Simulation summary

Sn3Ge2Pb (I-4m2)
functional: PBEsol
B0: 45 GPa